DFT results

Task: estimate the r2SCAN+rVV10 result for Br8Ca2SnSr (space group P2/m).
Answer: Sn 5s orbital occupancy per atom 2.0, band center ε_5s − E_VBM of occupied Sn states -4.85 eV, Sn 5p orbital occupancy per atom 1.4, Br 4p orbital occupancy per atom 5.7 and band center ε_4p − E_VBM of occupied Br states -2.19 eV

Q: What does r2SCAN+U give for BaCo4O7Yb (space group Cc)?
A: The Ba 5p orbital occupancy per atom is 5.9, the band center ε_5p − E_VBM of occupied Ba states is -12.05 eV, the Yb 5d orbital occupancy per atom is 1.2, the band center ε_5d − E_VBM of occupied Yb states is -3.79 eV, the Yb 4f orbital occupancy per atom is 13.1 and the band center ε_4f − E_VBM of occupied Yb states is -1.59 eV.

Task: estimate the r2SCAN+rVV10 result for C10H24AlNO (space group P-1).
Answer: N 2p orbital occupancy per atom 3.0, band center ε_2p − E_VBM of occupied N states -4.75 eV, H 1s orbital occupancy per atom 0.7, band center ε_1s − E_VBM of occupied H states -4.90 eV, Al 3p orbital occupancy per atom 0.9 and band center ε_3p − E_VBM of occupied Al states -3.18 eV

Q: What does r2SCAN give for Mn5Ti4V3 (space group Amm2)?
A: The Ti 3d orbital occupancy per atom is 2.9, the Ti 3d-band center vs. EF (occupied states) is -1.53 eV, the V 3d orbital occupancy per atom is 4.0, the V 3d-band center vs. EF (occupied states) is -1.81 eV, the Mn 3d orbital occupancy per atom is 5.8 and the Mn 3d-band center vs. EF (occupied states) is -2.19 eV.

Q: What does r2SCAN+rVV10 give for InLa5S4 (space group I4/m)?
A: The La 5d orbital occupancy per atom is 2.1, the La 4f orbital occupancy per atom is 0.2, the La 4f-band center vs. EF (occupied states) is -2.31 eV, the In 5s orbital occupancy per atom is 1.1, the In 5s-band center vs. EF (occupied states) is -5.16 eV and the In 5p orbital occupancy per atom is 2.1.

Task: estimate the r2SCAN+rVV10 result for AgGdSe2 (space group I4_1md).
Answer: Ag 4d orbital occupancy per atom 9.9, band center ε_4d − E_VBM of occupied Ag states -3.83 eV, Gd 5d orbital occupancy per atom 1.8, Gd 4f orbital occupancy per atom 7.1, band center ε_4f − E_VBM of occupied Gd states -5.63 eV and Se 4p orbital occupancy per atom 4.7

Task: estimate the r2SCAN result for Cu2MgSr2 (space group P4/mbm).
Answer: Cu 3d orbital occupancy per atom 9.9 and Cu 3d-band center vs. EF (occupied states) -2.92 eV

Task: estimate the r2SCAN+rVV10 result for Br3CdH4N (space group Pnma).
Answer: N 2p orbital occupancy per atom 4.2, band center ε_2p − E_VBM of occupied N states -8.02 eV, H 1s orbital occupancy per atom 0.5, band center ε_1s − E_VBM of occupied H states -8.02 eV, Cd 4d orbital occupancy per atom 10 and band center ε_4d − E_VBM of occupied Cd states -6.99 eV

Q: What does r2SCAN give for Ca3GaN3 (space group Cmce)?
A: The Ga 4s orbital occupancy per atom is 0.8, the band center ε_4s − E_VBM of occupied Ga states is -7.34 eV, the Ga 4p orbital occupancy per atom is 1.3, the band center ε_4p − E_VBM of occupied Ga states is -3.71 eV, the N 2p orbital occupancy per atom is 4.7 and the band center ε_2p − E_VBM of occupied N states is -1.35 eV.

Q: What does r2SCAN+rVV10 give for HgZnSeS (space group R3m)?
A: The Hg 5d orbital occupancy per atom is 10, the band center ε_5d − E_VBM of occupied Hg states is -6.49 eV, the Zn 3d orbital occupancy per atom is 10, the band center ε_3d − E_VBM of occupied Zn states is -6.54 eV, the Se 4p orbital occupancy per atom is 5.1 and the band center ε_4p − E_VBM of occupied Se states is -2.63 eV.

Q: What does r2SCAN give for Cs5Tl9 (space group P-62m)?
A: The Cs 5p orbital occupancy per atom is 5.9, the Cs 5p-band center vs. EF (occupied states) is -10.69 eV, the Tl 6s orbital occupancy per atom is 1.5, the Tl 6s-band center vs. EF (occupied states) is -5.95 eV, the Tl 6p orbital occupancy per atom is 1.9 and the Tl 6p-band center vs. EF (occupied states) is -2.31 eV.

Q: What does r2SCAN give for AlAm2H7 (space group C2/c)?
A: The H 1s orbital occupancy per atom is 1.1 and the band center ε_1s − E_VBM of occupied H states is -5.26 eV.

Task: estimate the r2SCAN+rVV10 result for C13H11N (space group Pc).
Answer: C 2p orbital occupancy per atom 2.9, band center ε_2p − E_VBM of occupied C states -4.88 eV, H 1s orbital occupancy per atom 0.7, band center ε_1s − E_VBM of occupied H states -5.91 eV, N 2p orbital occupancy per atom 3.6 and band center ε_2p − E_VBM of occupied N states -3.53 eV

Q: What does r2SCAN give for GaRh4SiZn2 (space group P4/mmm)?
A: The Rh 4d orbital occupancy per atom is 8.6, the Rh 4d-band center vs. EF (occupied states) is -2.96 eV, the Zn 3d orbital occupancy per atom is 10, the Zn 3d-band center vs. EF (occupied states) is -7.60 eV, the Ga 4s orbital occupancy per atom is 1.2 and the Ga 4s-band center vs. EF (occupied states) is -7.87 eV.

Task: estimate the r2SCAN result for AlNi2Sc8 (space group C2/m).
Answer: Sc 3d orbital occupancy per atom 1.9, Sc 3d-band center vs. EF (occupied states) -1.33 eV, Ni 3d orbital occupancy per atom 8.8, Ni 3d-band center vs. EF (occupied states) -2.40 eV, Al 3p orbital occupancy per atom 2.7 and Al 3p-band center vs. EF (occupied states) -1.97 eV

Task: estimate the r2SCAN result for Ni4CuAl3 (space group P4/mmm).
Answer: Ni 3d orbital occupancy per atom 9.0, Ni 3d-band center vs. EF (occupied states) -2.20 eV, Cu 3d orbital occupancy per atom 9.7, Cu 3d-band center vs. EF (occupied states) -2.94 eV, Al 3p orbital occupancy per atom 2.4 and Al 3p-band center vs. EF (occupied states) -4.53 eV

Task: estimate the r2SCAN+rVV10 result for C10H7Br2NO3S (space group P-1).
Answer: C 2p orbital occupancy per atom 2.5, band center ε_2p − E_VBM of occupied C states -4.93 eV, H 1s orbital occupancy per atom 0.7, band center ε_1s − E_VBM of occupied H states -4.34 eV, O 2p orbital occupancy per atom 4.6 and band center ε_2p − E_VBM of occupied O states -3.52 eV

Task: estimate the r2SCAN result for half-Heusler RuTeZr.
Answer: Te 5p orbital occupancy per atom 4.1 and band center ε_5p − E_VBM of occupied Te states -4.46 eV

Task: estimate the r2SCAN result for Fe8InNb3 (space group P3m1).
Answer: In 5p orbital occupancy per atom 2.7 and In 5p-band center vs. EF (occupied states) -3.55 eV

Q: What does r2SCAN+rVV10 give for C15H18ClNO2 (space group P21)?
A: The C 2p orbital occupancy per atom is 2.8, the band center ε_2p − E_VBM of occupied C states is -4.90 eV, the H 1s orbital occupancy per atom is 0.7, the band center ε_1s − E_VBM of occupied H states is -5.48 eV, the O 2p orbital occupancy per atom is 4.7 and the band center ε_2p − E_VBM of occupied O states is -2.32 eV.

Task: estimate the r2SCAN result for La2Pd6BSb (space group R-3m).
Answer: B 2p orbital occupancy per atom 2.5, B 2p-band center vs. EF (occupied states) -4.50 eV, Sb 5s orbital occupancy per atom 1.5, Sb 5s-band center vs. EF (occupied states) -10.22 eV, Sb 5p orbital occupancy per atom 3.6 and Sb 5p-band center vs. EF (occupied states) -3.37 eV

Q: What does r2SCAN give for GaRh2Zr2 (space group Immm)?
A: The Ga 4p orbital occupancy per atom is 2.3 and the Ga 4p-band center vs. EF (occupied states) is -3.18 eV.

Q: What does r2SCAN give for Ba2CsH11Ni2 (space group I4/mmm)?
A: The H 1s orbital occupancy per atom is 1.4 and the band center ε_1s − E_VBM of occupied H states is -4.01 eV.

Q: What does r2SCAN give for AsCuO4Tl2 (space group P2_1/c)?
A: The Tl 6s orbital occupancy per atom is 1.8, the band center ε_6s − E_VBM of occupied Tl states is -4.44 eV, the Tl 6p orbital occupancy per atom is 0.7, the band center ε_6p − E_VBM of occupied Tl states is -4.08 eV, the Cu 3d orbital occupancy per atom is 9.6 and the band center ε_3d − E_VBM of occupied Cu states is -1.31 eV.